Simulation summary

An In atom (bonded to 5 O and 1 H; to 6 O without the defect; 1.86 Å from the defect) at interstitial H (charge -1; as H on metal; nearest metals Zn at 1.7 Å, In at 1.9 Å, Zn at 2.6 Å, Zn at 3.4 Å and Ga at 3.4 Å) in non-crystalline InGaZnO₄ was studied in r2SCAN (remark: such values missed their lab check, which had only other elements; a learned potential made the glass; usually not the lowest form at this charge), where its ¹¹⁵In quadrupolar coupling constant C_Q equals 199 MHz and its EFG asymmetry parameter η equals 0.89.